Calculated properties

[AM05] antimony telluride, free-standing 2D crystal: IP = 5.0 eV